Relaxed structures from a DFT study of Fe on Ga's site in GaAl3P4 (P-43m)

They can include metastable forms and reference structures, such as a clean host or a free molecule. Learned potentials proposed many of the starting structures, and made any amorphous part.

A periodic cell (Al36FeGa11P48, atomic moments summing to 4.1 μB), relaxed in r2SCAN:
96
Lattice="5.4726 10.9453 5.4726 5.4726 5.4726 -10.9453 -5.4726 10.9453 -5.4726" pbc="T T T"
Al 0 13.685 -13.683
Al 2.73 16.421 -13.686
P 1.368 15.051 -12.314
Al 2.742 8.206 -10.945
Ga 0.001 10.951 -10.944
Al 2.737 13.684 -10.945
Ga -0.001 16.421 -10.946
Al 2.737 19.153 -10.946
P 4.106 9.578 -9.578
P 1.373 12.318 -9.573
P 4.105 15.05 -9.576
P -1.368 15.05 -9.576
P 1.371 17.788 -9.574
P 4.105 20.521 -9.578
Al 2.737 5.472 -8.211
Al 0.001 8.211 -8.209
Al 5.474 8.206 -8.213
Al -2.737 10.945 -8.207
Al 2.738 10.943 -8.21
Al 0 13.682 -8.208
Al 5.475 13.684 -8.208
Al 2.737 16.416 -8.209
Al 5.475 19.153 -8.209
Al 2.739 21.889 -8.21
P 4.102 6.845 -6.846
P 1.37 9.578 -6.841
P 6.84 9.576 -6.842
P -1.373 12.318 -6.843
P 4.1 12.32 -6.846
P 1.369 15.05 -6.841
P 6.844 15.053 -6.842
P 4.1 17.791 -6.844
P 1.368 20.525 -6.842
P 6.843 20.52 -6.838
P 4.101 23.263 -6.843
Al 2.736 2.737 -5.471
Ga 0.002 5.478 -5.471
Al -2.737 8.212 -5.473
Al 2.738 8.21 -5.472
Ga 0 10.948 -5.473
Ga 5.47 10.948 -5.475
Al -2.741 13.679 -5.472
Al 2.736 13.683 -5.471
Al 8.211 13.686 -5.471
Ga -0.003 16.42 -5.475
Ga 5.473 16.42 -5.474
Al 2.734 19.155 -5.472
P 1.373 6.846 -4.1
P -1.371 9.581 -4.104
P 4.104 9.578 -4.103
P -4.117 12.305 -4.118
P 1.371 12.316 -4.102
P 6.843 12.314 -4.104
P -1.369 15.048 -4.105
P 4.103 15.052 -4.104
P 9.585 15.059 -4.111
P 1.369 17.787 -4.101
P 6.843 17.789 -4.103
P 4.103 20.523 -4.105
Al 0 2.733 -2.731
Al 2.736 5.47 -2.736
Al -0.001 8.212 -2.737
Al 5.474 8.21 -2.736
Al 2.736 10.943 -2.736
Al -0.001 13.68 -2.735
Al 5.473 13.683 -2.738
Al -2.736 16.414 -2.736
Al 2.735 16.416 -2.733
Al 0.001 19.158 -2.734
P 1.368 4.105 -1.368
P -1.373 6.846 -1.373
P 4.1 6.847 -1.373
P 1.368 9.577 -1.369
P -1.373 12.315 -1.373
P 4.101 12.318 -1.373
P 1.368 15.048 -1.367
P 6.84 15.05 -1.37
P -1.373 17.791 -1.372
P 4.103 17.79 -1.372
P 1.362 20.531 -1.361
Ga 0 5.477 -0.001
Al 2.736 8.211 0.001
Ga -0.001 10.948 -0.001
Ga 5.472 10.948 0
Al 2.737 13.68 0.003
Ga 0 16.421 0
Fe 0.002 21.883 0.001
P 1.371 6.844 1.371
P 4.104 9.579 1.37
P 1.372 12.313 1.372
P 6.842 12.316 1.372
P 4.107 15.047 1.369
P 1.372 17.79 1.371
Al 2.744 10.95 2.743
Al 2.737 16.414 2.737
P 4.121 12.302 4.121

A periodic cell (Al18FeGa5P24, charge +1, net moment 4 μB), relaxed in HSE06 with forces of up to 0.10 eV/Å left:
48
Lattice="-5.4726 -5.4726 5.4726 -5.4726 5.4726 5.4726 -5.4726 0 -10.9453" pbc="T T T"
P -6.863 1.384 -6.828
Al -8.208 -2.763 -5.5
Ga -5.493 -0.007 -5.47
Al -8.206 2.774 -5.452
P -9.575 -4.172 -4.089
P -6.864 -1.393 -4.111
P -9.571 1.386 -4.113
P -4.117 1.371 -4.117
Al -13.631 0.023 -2.782
Al -2.775 -0.024 -2.777
Al -10.963 -2.756 -2.736
Al -8.212 -0.002 -2.748
Al -5.466 2.733 -2.735
Al -10.904 2.773 -2.747
P -6.828 -4.099 -1.361
P -9.57 -1.388 -1.391
P -4.125 -1.361 -1.379
P -15.034 -1.293 -1.382
P -12.293 1.387 -1.399
P -6.846 1.364 -1.378
P -9.568 4.115 -1.356
Al -8.209 -2.742 -0.002
Ga -10.922 0.002 -0.015
Ga -5.494 -0.003 0.007
Al -8.204 2.729 -0.003
P -12.292 -1.359 1.369
P -6.844 -1.393 1.389
P -1.389 -1.286 1.381
P -9.566 1.367 1.37
P -4.128 1.383 1.384
P -6.841 4.118 1.35
Al -5.454 -2.765 2.736
Al -8.203 -0.001 2.74
Al -10.949 2.729 2.727
Al -5.499 2.773 2.734
Al -13.637 -0.022 2.769
Al -2.787 0.038 2.778
P -6.859 -4.174 4.102
P -9.553 -1.387 4.104
P -4.118 -1.389 4.113
P -6.836 1.386 4.101
Al -8.204 2.772 5.434
Al -8.213 -2.755 5.494
Ga -10.92 -0.001 5.461
Ga -5.47 0.015 5.469
P -6.823 -1.384 6.824
P -9.546 1.386 6.829
Fe -10.941 -0.001 10.941

A periodic cell (Al18FeGa5P24, net moment 5 μB), relaxed in HSE06:
48
Lattice="-5.4726 -5.4726 5.4726 -5.4726 5.4726 5.4726 -5.4726 0 -10.9453" pbc="T T T"
P -6.842 1.372 -6.848
Al -8.206 -2.732 -5.478
Ga -5.47 0.002 -5.478
Al -8.208 2.738 -5.475
P -9.578 -4.102 -4.11
P -6.838 -1.369 -4.106
P -9.573 1.372 -4.105
Al -10.945 -2.733 -2.74
Al -8.207 0.001 -2.742
Al -2.732 0.003 -2.74
Al -10.942 2.74 -2.741
P -6.843 -4.102 -1.373
P -9.572 -1.368 -1.372
P -4.099 -1.369 -1.376
P -12.314 1.373 -1.373
P -6.842 1.37 -1.375
P -9.572 4.103 -1.373
Al -8.207 -2.735 -0.003
Ga -10.944 0.001 -0.003
Ga -5.47 0.001 -0.006
Al -8.207 2.736 -0.003
P -9.572 -4.102 1.366
P -12.314 -1.369 1.368
P -6.841 -1.367 1.366
P -1.368 -1.366 1.363
P -9.573 1.37 1.368
P -4.102 1.372 1.366
P -6.842 4.104 1.366
Al -10.944 -2.736 2.732
Al -5.471 -2.734 2.733
Al -13.682 0.002 2.731
Al -8.208 0.001 2.735
Al -2.737 0.003 2.734
Al -10.944 2.736 2.734
Al -5.472 2.74 2.733
P -6.838 -4.103 4.105
P -9.577 -1.369 4.1
P -4.101 -1.369 4.098
P -6.841 1.372 4.098
Fe -5.472 -5.471 5.472
Al -8.209 -2.732 5.472
Ga -10.943 0.003 5.471
Ga -5.471 0.002 5.468
Al -8.207 2.737 5.469
P -6.84 -1.367 6.839
P -9.573 1.371 6.843
Al -8.206 0.002 8.206
P -9.578 -1.364 9.578

A periodic cell (Al18FeGa5P24, charge -1, net moment 4 μB), relaxed in HSE06:
48
Lattice="-5.4726 -5.4726 5.4726 -5.4726 5.4726 5.4726 -5.4726 0 -10.9453" pbc="T T T"
P -6.846 -1.374 -9.557
P -6.84 1.374 -6.861
Al -8.225 -2.743 -5.451
Ga -5.473 0.003 -5.499
Al -8.221 2.744 -5.506
P -9.568 -4.097 -4.083
P -6.831 -1.364 -4.109
P -9.573 1.377 -4.106
Al -10.92 -2.732 -2.745
Al -5.468 -2.731 -2.734
Al -8.21 0.003 -2.747
Al -2.731 0.026 -2.74
Al -10.974 2.732 -2.741
P -9.573 -1.352 -1.358
P -4.085 -1.376 -1.376
P -12.328 1.366 -1.359
P -6.843 1.371 -1.376
P -9.572 4.096 -1.384
Al -8.206 -2.731 -0.003
Ga -10.959 0.003 0.006
Ga -5.454 0.003 -0.015
Al -8.208 2.743 -0.003
P -9.586 -4.1 1.352
P -12.328 -1.374 1.37
P -6.84 -1.35 1.352
P -9.573 1.371 1.37
P -4.088 1.366 1.354
P -6.844 4.096 1.377
Al -10.948 -2.732 2.728
Al -5.495 -2.733 2.738
Al -13.684 0.025 2.733
Al -8.204 0.003 2.741
Al -2.735 -0.023 2.731
Al -5.441 2.734 2.735
P -6.846 -4.097 4.078
P -9.585 -1.364 4.102
P -4.109 -1.374 4.106
P -12.301 1.371 4.114
P -6.841 1.377 4.099
Al -8.191 -2.744 5.445
Fe -5.471 -5.471 5.47
Ga -10.941 0.002 5.492
Ga -5.471 -0.001 5.469
Al -8.193 2.742 5.5
P -6.834 -1.375 6.832
P -9.575 1.374 6.854
Al -8.207 -0.023 8.207
P -9.568 -1.373 9.552

A periodic cell (Al18FeGa5P24, charge -2, net moment 3 μB), relaxed in HSE06:
48
Lattice="-5.4726 -5.4726 5.4726 -5.4726 5.4726 5.4726 -5.4726 0 -10.9453" pbc="T T T"
P -6.839 1.367 -6.866
Ga -5.468 0.006 -5.506
Al -8.229 2.749 -5.529
Al -8.237 -2.755 -5.439
P -9.594 -4.117 -4.125
P -6.83 -1.356 -4.114
P -9.577 1.383 -4.107
Al -10.908 -2.755 -2.769
Al -8.217 0.005 -2.751
Al -10.999 2.748 -2.758
Al -5.474 -2.724 -2.729
Al -13.702 -0.047 -2.714
Al -2.705 0.05 -2.716
P -6.839 -4.103 -1.36
P -9.583 -1.353 -1.361
P -4.078 -1.376 -1.381
P -12.327 1.363 -1.361
P -6.842 1.374 -1.382
P -9.569 4.093 -1.39
Al -8.208 -2.722 -0.002
Ga -10.966 0.004 0.01
Ga -5.447 0.004 -0.018
Al -8.207 2.748 -0.003
P -9.578 -4.104 1.355
P -12.336 -1.375 1.374
P -6.83 -1.352 1.355
P -9.573 1.375 1.376
P -4.087 1.363 1.354
P -6.846 4.094 1.385
Al -10.942 -2.723 2.724
Al -13.71 0.048 2.709
Al -8.198 0.005 2.744
Al -2.713 -0.047 2.708
Al -5.506 -2.755 2.761
Al -5.417 2.747 2.751
P -6.82 -4.117 4.119
P -9.584 -1.356 4.107
P -4.104 -1.372 4.102
P -6.838 1.383 4.101
P -4.122 4.116 4.118
Al -8.177 -2.755 5.432
Ga -10.948 0.005 5.498
Ga -5.471 -0.008 5.469
Al -8.185 2.749 5.524
P -6.838 -1.371 6.837
P -6.82 4.117 6.821
P -9.576 1.366 6.858
Fe -10.943 0 10.941

A periodic cell (Al18FeGa5P24, charge +3, net moment 2 μB), relaxed in HSE06:
48
Lattice="-5.4726 -5.4726 5.4726 -5.4726 5.4726 5.4726 -5.4726 0 -10.9453" pbc="T T T"
Fe -5.477 0.004 -10.939
P -6.849 1.383 -6.827
Al -8.172 -2.714 -5.53
Ga -5.476 -0.008 -5.457
Al -8.187 2.742 -5.408
P -9.569 -4.144 -4.133
P -6.856 -1.375 -4.103
P -9.57 1.367 -4.109
Al -2.777 -0.047 -2.763
Al -13.649 0.061 -2.767
Al -10.994 -2.727 -2.73
Al -8.207 -0.009 -2.733
Al -5.458 2.712 -2.725
Al -10.861 2.759 -2.736
P -6.846 -4.101 -1.378
P -9.56 -1.4 -1.388
P -4.14 -1.364 -1.378
P -12.289 1.394 -1.398
P -6.845 1.366 -1.373
P -9.56 4.127 -1.353
P -15.046 -1.322 -1.343
Al -8.201 -2.753 -0.001
Ga -10.913 -0.004 -0.022
Ga -5.497 -0.001 0.008
Al -8.209 2.719 -0.007
P -6.858 4.126 1.345
P -9.571 -4.1 1.364
P -12.266 -1.364 1.366
P -6.843 -1.392 1.382
P -1.382 -1.336 1.352
P -9.565 1.367 1.369
P -4.129 1.396 1.399
Al -5.424 -2.731 2.72
Al -8.208 -0.015 2.726
Al -10.958 2.714 2.715
Al -5.557 2.761 2.73
Al -13.633 -0.055 2.751
Al -2.764 0.06 2.762
P -6.845 -4.145 4.13
P -9.563 -1.377 4.095
P -4.101 -1.367 4.097
P -6.846 1.364 4.101
Ga -10.939 -0.009 5.448
Al -8.226 2.741 5.402
Al -8.243 -2.717 5.522
Ga -5.471 0.011 5.469
P -6.847 -1.362 6.84
P -9.567 1.378 6.825

A periodic cell (Al18FeGa5P24, charge +1), relaxed in HSE06:
48
Lattice="-5.4726 -5.4726 5.4726 -5.4726 5.4726 5.4726 -5.4726 0 -10.9453" pbc="T T T"
Al -8.192 0.045 -8.218
P -6.857 1.397 -6.824
Fe -10.946 -5.468 -5.469
Al -8.218 -2.743 -5.516
Ga -5.483 0.001 -5.453
Al -8.225 2.765 -5.437
P -9.666 -4.192 -4.202
P -6.865 -1.397 -4.109
P -9.571 1.362 -4.105
P -4.083 1.36 -4.084
Al -10.979 -2.748 -2.755
Al -10.904 2.767 -2.763
Al -8.205 -0.011 -2.737
Al -2.722 -0.029 -2.721
Al -5.466 2.725 -2.732
P -9.57 -1.405 -1.397
P -4.121 -1.365 -1.37
P -12.3 1.399 -1.402
P -6.841 1.36 -1.368
P -9.578 4.116 -1.359
P -15.133 -1.265 -1.278
Al -8.206 -2.753 -0.002
Ga -10.929 -0.001 -0.033
Ga -5.481 0.001 0.023
Al -8.207 2.732 -0.005
P -1.29 -1.272 1.279
P -12.29 -1.363 1.362
P -6.84 -1.401 1.388
P -9.571 1.362 1.361
P -4.114 1.4 1.399
P -6.839 4.117 1.353
Al -5.438 -2.749 2.747
Al -13.691 -0.033 2.714
Al -8.209 -0.012 2.728
Al -10.949 2.725 2.725
Al -5.511 2.77 2.756
P -9.55 -1.395 4.102
P -4.085 -1.355 4.08
P -12.334 1.361 4.074
P -6.844 1.363 4.096
P -6.747 -4.194 4.199
Ga -10.934 0 5.444
Al -8.19 2.761 5.431
Al -8.196 -2.745 5.507
Ga -5.473 0.004 5.469
P -9.561 1.394 6.82
P -6.861 -1.353 6.859
Al -8.223 0.046 8.213

A periodic cell (Al18FeGa5P24, charge +1, net moment 2 μB), relaxed in HSE06:
48
Lattice="-5.4726 -5.4726 5.4726 -5.4726 5.4726 5.4726 -5.4726 0 -10.9453" pbc="T T T"
P -6.837 1.362 -6.845
Al -8.182 -2.729 -5.522
Ga -5.463 -0.009 -5.474
Al -8.167 2.748 -5.468
P -9.552 -4.14 -4.155
P -6.852 -1.374 -4.116
P -9.567 1.396 -4.128
Al -10.969 -2.762 -2.766
Al -13.631 0.023 -2.772
Al -8.212 0.007 -2.754
Al -10.907 2.788 -2.771
Al -2.768 -0.033 -2.73
Al -5.458 2.727 -2.725
P -6.854 -4.103 -1.381
P -9.565 -1.395 -1.407
P -4.144 -1.377 -1.372
P -14.969 -1.311 -1.367
P -12.283 1.398 -1.413
P -6.843 1.358 -1.369
P -9.555 4.112 -1.37
Al -8.211 -2.743 -0.003
Ga -10.924 0.002 -0.032
Ga -5.488 -0.002 0.025
Al -8.202 2.726 -0.001
P -9.568 -4.106 1.373
P -12.272 -1.373 1.363
P -6.851 -1.397 1.4
P -1.439 -1.302 1.363
P -9.567 1.362 1.364
P -4.134 1.398 1.403
P -6.855 4.12 1.37
Al -13.65 -0.038 2.726
Al -8.201 0.008 2.748
Al -10.959 2.724 2.718
Al -5.449 -2.761 2.763
Al -2.783 0.031 2.765
Al -5.5 2.788 2.763
P -9.567 -1.368 4.108
P -4.116 -1.367 4.112
P -6.846 1.4 4.12
P -6.875 -4.137 4.16
Al -8.238 -2.723 5.512
Ga -10.952 -0.003 5.463
Ga -5.472 0.019 5.469
Al -8.245 2.751 5.461
Fe -5.468 5.394 5.458
P -6.825 -1.366 6.825
P -9.579 1.364 6.846

A periodic cell (Al18FeGa5P24, charge +1, net moment 4 μB), relaxed in HSE06:
48
Lattice="-5.4726 -5.4726 5.4726 -5.4726 5.4726 5.4726 -5.4726 0 -10.9453" pbc="T T T"
P -9.574 -1.37 -6.829
P -6.84 1.384 -6.846
Al -8.183 -2.728 -5.486
Ga -5.482 -0.003 -5.478
Al -8.198 2.757 -5.467
P -9.575 -4.095 -4.117
P -12.305 -1.373 -4.102
P -6.84 -1.368 -4.103
P -9.571 1.379 -4.121
P -4.101 1.363 -4.101
Al -13.659 0.012 -2.752
Al -10.906 2.765 -2.764
Al -10.935 -2.729 -2.733
Al -8.203 0.008 -2.743
Al -2.764 -0.043 -2.748
Al -5.472 2.733 -2.738
P -6.845 -4.1 -1.373
P -9.556 -1.37 -1.376
P -4.13 -1.38 -1.374
P -12.299 1.39 -1.394
P -6.836 1.363 -1.367
P -9.57 4.12 -1.376
Al -8.207 -2.743 0.004
Fe -16.373 0.002 0.013
Ga -10.918 0.011 -0.019
Ga -5.479 -0.008 0.008
Al -8.21 2.73 -0.014
P -1.406 -1.32 1.322
P -12.294 -1.354 1.36
P -6.839 -1.396 1.395
P -9.564 1.369 1.369
P -4.127 1.373 1.39
P -6.851 4.103 1.36
Al -5.428 -2.754 2.748
Al -13.664 -0.001 2.729
Al -8.209 -0.008 2.739
Al -10.952 2.723 2.725
Al -5.497 2.747 2.736
Al -2.758 0.028 2.751
P -6.871 -4.141 4.13
P -9.573 -1.377 4.106
P -6.847 1.368 4.096
Al -8.226 2.73 5.434
Al -8.233 -2.731 5.516
Ga -10.956 -0.004 5.463
Ga -5.481 0.009 5.471
P -9.566 1.363 6.835
P -9.586 -1.344 9.564

A periodic cell (Al18FeGa5P24, charge +2, net moment 1 μB), relaxed in HSE06:
48
Lattice="-5.4726 -5.4726 5.4726 -5.4726 5.4726 5.4726 -5.4726 0 -10.9453" pbc="T T T"
P -6.844 1.376 -6.829
P -9.586 4.116 -6.822
Al -8.183 -2.717 -5.521
Ga -5.463 0.001 -5.452
Al -8.196 2.736 -5.422
P -9.583 -4.109 -4.129
P -6.848 -1.378 -4.11
P -9.564 1.353 -4.105
Al -10.988 -2.722 -2.729
Al -8.192 -0.006 -2.734
Al -2.747 -0.042 -2.746
Al -13.67 0.052 -2.745
Al -10.879 2.741 -2.739
Al -5.462 2.725 -2.733
P -6.857 -4.099 -1.389
P -9.563 -1.385 -1.392
P -4.127 -1.364 -1.371
P -12.293 1.388 -1.387
P -6.835 1.372 -1.368
P -9.572 4.117 -1.356
Al -8.204 -2.741 -0.005
Ga -10.922 -0.006 -0.015
Ga -5.492 -0.003 0.007
Fe -0.007 0.001 0.008
Al -8.206 2.729 -0.005
P -6.841 4.121 1.346
P -9.554 -4.098 1.376
P -12.286 -1.365 1.365
P -6.847 -1.386 1.385
P -9.576 1.373 1.359
P -4.124 1.389 1.385
Al -5.427 -2.724 2.721
Al -13.666 -0.043 2.736
Al -8.22 -0.006 2.723
Al -2.746 0.051 2.741
Al -10.951 2.726 2.722
Al -5.54 2.744 2.732
P -6.832 -4.11 4.123
P -9.562 -1.382 4.097
P -4.091 -1.358 4.092
P -6.851 1.352 4.1
Ga -10.945 -0.003 5.438
Al -8.222 2.732 5.416
Al -8.228 -2.719 5.516
Ga -5.471 0.008 5.47
P -9.575 1.372 6.826
P -6.848 4.101 6.83
P -6.853 -1.352 6.85

A periodic cell (Al18FeGa5P24, charge +2, net moment 3 μB), relaxed in HSE06:
48
Lattice="-5.4726 -5.4726 5.4726 -5.4726 5.4726 5.4726 -5.4726 0 -10.9453" pbc="T T T"
P -6.844 1.368 -6.826
Al -8.191 -2.733 -5.528
Ga -5.47 -0.015 -5.464
Al -8.187 2.745 -5.456
P -9.59 -4.124 -4.109
P -6.859 -1.388 -4.11
P -9.564 1.377 -4.12
P -4.096 1.366 -4.096
Al -10.881 2.762 -2.758
Al -10.993 -2.736 -2.732
Al -8.204 -0.001 -2.745
Al -2.759 -0.05 -2.745
Al -5.466 2.728 -2.732
P -6.858 -4.096 -1.384
P -9.568 -1.384 -1.395
P -4.136 -1.375 -1.374
P -15.023 -1.311 -1.35
P -12.297 1.391 -1.409
P -6.833 1.357 -1.369
P -9.562 4.107 -1.353
Al -8.216 -2.746 -0.003
Ga -10.923 0.005 -0.021
Ga -5.483 -0.007 0.018
Al -8.194 2.719 0
P -12.284 -1.365 1.357
P -6.849 -1.397 1.392
P -1.397 -1.298 1.365
P -9.571 1.368 1.361
P -4.127 1.386 1.387
P -6.835 4.12 1.359
Al -5.433 -2.749 2.741
Al -13.655 -0.055 2.74
Al -8.208 0.003 2.735
Al -10.951 2.721 2.719
Al -5.497 2.763 2.743
Al -2.773 0.049 2.766
P -9.567 -1.368 4.098
P -4.113 -1.363 4.107
P -6.837 1.381 4.103
P -6.864 -4.129 4.153
Ga -10.944 -0.001 5.445
Al -8.215 2.75 5.425
Al -8.243 -2.716 5.51
Ga -5.476 0.015 5.474
Fe -5.455 5.451 5.451
P -6.837 -1.362 6.83
P -9.566 1.374 6.832
Al -8.174 0.023 8.175

A periodic cell (Al18FeGa5P24, charge +1, net moment 4 μB), relaxed in DD-RSH-CAM with forces of up to 0.25 eV/Å left:
48
Lattice="-5.4726 -5.4726 5.4726 -5.4726 5.4726 5.4726 -5.4726 0 -10.9453" pbc="T T T"
P -9.564 -1.368 -6.835
P -6.833 1.374 -6.848
Al -8.174 -2.714 -5.48
Ga -5.463 -0.008 -5.476
Al -8.191 2.735 -5.468
P -9.56 -4.077 -4.116
P -12.308 -1.366 -4.099
P -6.833 -1.36 -4.102
P -9.566 1.38 -4.11
Al -10.924 2.748 -2.758
Al -10.945 -2.726 -2.734
Al -13.664 0.01 -2.748
Al -8.203 0.004 -2.739
Al -2.759 -0.042 -2.746
Al -5.474 2.736 -2.735
P -6.844 -4.091 -1.379
P -9.559 -1.372 -1.373
P -4.121 -1.383 -1.375
P -12.309 1.386 -1.384
P -6.844 1.373 -1.372
P -9.564 4.11 -1.387
Al -8.204 -2.743 0.001
Fe -16.387 0.005 0.005
Ga -10.94 0.002 -0.015
Ga -5.479 -0.003 0.001
Al -8.211 2.729 -0.011
P -9.566 -4.095 1.378
P -12.305 -1.374 1.365
P -6.847 -1.385 1.39
P -1.42 -1.363 1.353
P -9.566 1.369 1.366
P -4.116 1.376 1.382
P -6.848 4.099 1.365
Al -5.433 -2.737 2.742
Al -13.661 -0.004 2.727
Al -8.21 -0.003 2.74
Al -2.753 0.02 2.742
Al -10.946 2.729 2.722
Al -5.491 2.735 2.737
P -6.889 -4.094 4.099
P -9.573 -1.374 4.1
P -6.85 1.371 4.099
Al -8.231 2.722 5.448
Al -8.235 -2.716 5.507
Ga -10.957 -0.006 5.46
Ga -5.471 0.007 5.471
P -9.57 1.366 6.846
P -9.567 -1.369 9.563

A periodic cell (Al18FeGa5P24, net moment 5 μB), relaxed in DD-RSH-CAM:
48
Lattice="-5.4726 -5.4726 5.4726 -5.4726 5.4726 5.4726 -5.4726 0 -10.9453" pbc="T T T"
P -6.841 1.372 -6.853
Al -8.2 -2.726 -5.476
Ga -5.469 0.001 -5.48
Al -8.202 2.731 -5.475
P -9.559 -4.085 -4.092
P -6.837 -1.368 -4.101
P -9.57 1.374 -4.101
Al -10.942 -2.727 -2.733
Al -8.206 0.002 -2.741
Al -2.739 0.004 -2.747
Al -10.943 2.734 -2.735
P -6.842 -4.097 -1.373
P -9.567 -1.366 -1.371
P -4.095 -1.372 -1.379
P -12.317 1.373 -1.373
P -6.844 1.373 -1.377
P -9.568 4.099 -1.376
Al -8.207 -2.735 -0.003
Ga -10.945 0.001 -0.001
Ga -5.47 0.001 -0.008
Al -8.207 2.735 -0.003
P -9.574 -4.097 1.365
P -12.318 -1.372 1.372
P -6.846 -1.365 1.365
P -1.385 -1.383 1.38
P -9.571 1.373 1.371
P -4.098 1.372 1.366
P -6.846 4.1 1.369
Al -10.945 -2.736 2.731
Al -5.474 -2.728 2.727
Al -13.675 0.003 2.739
Al -8.209 0.002 2.734
Al -2.743 0.002 2.739
Al -10.943 2.736 2.734
Al -5.472 2.734 2.728
P -6.856 -4.086 4.088
P -9.578 -1.368 4.095
P -4.102 -1.374 4.099
P -6.844 1.375 4.095
Fe -5.472 -5.47 5.471
Al -8.215 -2.726 5.47
Ga -10.945 0.002 5.472
Ga -5.471 0.004 5.469
Al -8.213 2.731 5.469
P -6.84 -1.372 6.839
P -9.573 1.371 6.848
Al -8.2 0.002 8.201
P -9.56 -1.382 9.56

A periodic cell (Al18FeGa5P24, charge -1, net moment 4 μB), relaxed in DD-RSH-CAM:
48
Lattice="-5.4726 -5.4726 5.4726 -5.4726 5.4726 5.4726 -5.4726 0 -10.9453" pbc="T T T"
P -6.835 1.356 -6.857
P -9.565 -1.364 -6.846
Al -8.207 -2.733 -5.459
Ga -5.457 0.004 -5.49
Al -8.206 2.726 -5.504
P -9.541 -4.053 -4.071
P -6.833 -1.355 -4.11
P -9.569 1.373 -4.104
P -12.34 4.05 -4.076
Al -10.936 -2.732 -2.744
Al -5.48 -2.725 -2.732
Al -13.69 -0.023 -2.721
Al -8.209 0.005 -2.742
Al -2.727 0.025 -2.732
Al -10.964 2.726 -2.735
P -6.85 -4.094 -1.363
P -9.583 -1.355 -1.37
P -4.088 -1.379 -1.38
P -12.316 1.359 -1.358
P -6.839 1.385 -1.387
P -9.562 4.094 -1.384
Al -8.209 -2.713 -0.003
Ga -10.951 0.001 0.017
Ga -5.464 0.002 -0.023
Al -8.206 2.74 -0.003
P -9.566 -4.094 1.358
P -12.328 -1.379 1.373
P -6.833 -1.355 1.363
P -9.575 1.384 1.381
P -4.098 1.36 1.351
P -6.85 4.095 1.377
Al -10.936 -2.724 2.725
Al -5.48 -2.731 2.737
Al -13.688 0.025 2.725
Al -8.205 0.005 2.735
Al -2.726 -0.023 2.715
Al -5.451 2.725 2.729
P -6.874 -4.053 4.064
P -9.579 -1.357 4.104
P -6.847 1.374 4.099
P -4.077 4.051 4.07
Fe -5.471 -5.468 5.469
Al -8.205 -2.733 5.454
Ga -10.956 0.004 5.481
Ga -5.47 -0.005 5.468
Al -8.212 2.727 5.498
P -6.847 -1.361 6.84
P -9.581 1.356 6.852

A periodic cell (Al18FeGa5P24, charge -2, net moment 3 μB), relaxed in DD-RSH-CAM with forces of up to 0.12 eV/Å left:
48
Lattice="-5.4726 -5.4726 5.4726 -5.4726 5.4726 5.4726 -5.4726 0 -10.9453" pbc="T T T"
P -6.838 1.366 -6.872
Ga -5.466 0.004 -5.509
Al -8.223 2.741 -5.529
Al -8.23 -2.748 -5.437
P -9.575 -4.1 -4.106
P -6.827 -1.354 -4.108
P -9.574 1.385 -4.103
Al -10.904 -2.747 -2.762
Al -10.999 2.74 -2.75
Al -5.473 -2.724 -2.729
Al -13.695 -0.048 -2.72
Al -8.216 0.006 -2.75
Al -2.713 0.05 -2.724
P -6.838 -4.097 -1.359
P -4.074 -1.38 -1.384
P -9.579 -1.35 -1.359
P -12.332 1.362 -1.359
P -6.844 1.378 -1.384
P -9.564 4.088 -1.394
Al -8.208 -2.721 -0.002
Ga -10.968 0.003 0.014
Ga -5.446 0.004 -0.022
Al -8.207 2.747 -0.003
P -9.58 -4.098 1.353
P -12.34 -1.379 1.378
P -6.835 -1.349 1.353
P -9.571 1.378 1.378
P -4.082 1.362 1.353
P -6.851 4.089 1.389
Al -10.944 -2.723 2.723
Al -13.702 0.049 2.717
Al -8.199 0.007 2.743
Al -2.72 -0.049 2.714
Al -5.416 2.74 2.744
Al -5.51 -2.748 2.754
P -6.84 -4.099 4.1
P -9.587 -1.354 4.102
P -4.105 -1.377 4.103
P -6.841 1.385 4.097
P -4.103 4.097 4.1
Al -8.185 -2.748 5.43
Ga -10.95 0.004 5.5
Ga -5.471 -0.005 5.469
Al -8.193 2.741 5.524
P -6.837 -1.377 6.835
P -6.838 4.098 6.839
P -9.578 1.365 6.864
Fe -10.943 0 10.941

A periodic cell (Al18FeGa5P24, charge -2, net moment 3 μB), relaxed in DD-RSH-CAM:
48
Lattice="-5.4726 -5.4726 5.4726 -5.4726 5.4726 5.4726 -5.4726 0 -10.9453" pbc="T T T"
P -6.837 1.362 -6.862
Al -8.195 -2.723 -5.451
Ga -5.458 0.011 -5.5
Al -8.204 2.731 -5.497
P -9.538 -4.056 -4.074
P -6.823 -1.348 -4.105
P -9.571 1.375 -4.101
Al -10.918 -2.724 -2.731
Al -5.475 -2.74 -2.734
Al -13.678 -0.037 -2.735
Al -8.212 0.012 -2.745
Al -2.727 0.032 -2.736
Al -10.965 2.73 -2.732
Al -5.471 2.733 -2.744
P -6.84 -4.093 -1.361
P -4.08 -1.381 -1.387
P -9.572 -1.349 -1.358
P -12.32 1.358 -1.359
P -6.848 1.385 -1.383
P -9.56 4.091 -1.391
Al -8.208 -2.736 -0.001
Ga -10.954 0.008 0.021
Ga -5.458 0.009 -0.03
Al -8.208 2.73 -0.002
P -6.841 -1.347 1.35
P -9.579 -4.093 1.359
P -12.333 -1.381 1.379
P -9.57 1.385 1.38
P -4.093 1.358 1.353
P -6.853 4.091 1.384
Al -5.496 -2.724 2.722
Al -13.686 0.032 2.728
Al -8.202 0.013 2.737
Al -2.738 -0.038 2.73
Al -5.45 2.73 2.726
P -6.875 -4.055 4.065
P -4.105 -1.382 4.103
P -9.589 -1.35 4.096
P -6.844 1.375 4.094
P -4.069 4.057 4.067
Al -8.218 -2.723 5.444
Ga -10.956 0.01 5.491
Ga -5.472 -0.018 5.469
Al -8.211 2.731 5.49
Fe -5.472 5.469 5.47
P -6.84 -1.381 6.838
P -9.578 1.361 6.854
P -6.876 4.057 6.876
